Compound	Space group	System	Functional	Remark	Smallest-magnitude principal value of the ¹¹B hyperfine tensor [MHz]	Boron-11 HFC principal value (second largest in magnitude) [MHz]	Boron-11 HFC principal value (largest in magnitude) [MHz]	Core polarisation term of the ¹¹B isotropic HFCC [MHz]
zinc-blende SiGe	F-43m	B on Ge's site next to a vacancy of Si, an ordered alloy, charge 0, spin 1/2, about Cs symmetry, nucleus: B with 3 Si at 2.03 Å, part of the defect, 4.38 Å from the atom with the most spin	HSE06	in a test radical the isotropic part was over 25% off the all-electron value	-0.32	-0.58	1.01	-0.17
h-BN	-	vacancy-H pair ($\mathrm{V_{B}}$–$\mathrm{H_{i}}$), at the measured lattice, charge -1, spin 1/2, about C2v symmetry, nucleus: B with 3 N at 1.44 to 1.45 Å, 3.78 Å from the atom with the most spin, mean of 2 alike	HSE06	in a test radical the isotropic part was over 25% off the all-electron value	4.30	4.47	6.70	-0.28
Si2N2O	Cmc21	B on Si's site, charge +1, spin 1, about C1 symmetry, nucleus: B with 1 O at 1.42 Å and 3 N at 1.53 to 1.65 Å, part of the defect, 1.63 Å from the atom with the most spin	HSE06	in a test radical the isotropic part was over 25% off the all-electron value	-14.0	-16.1	-17.1	1.80
4H-SiC	P63mc	B on C's site, 4H polytype, charge +1, spin 1, on the quasi-cubic site of C, about Cs symmetry, nucleus: B with 4 Si at 1.93 to 2.01 Å, part of the defect and with the most spin	HSE06	the ground state is unsure; in a test radical the isotropic part was over 25% off the all-electron value	14.0	-15.9	18.0	-28.0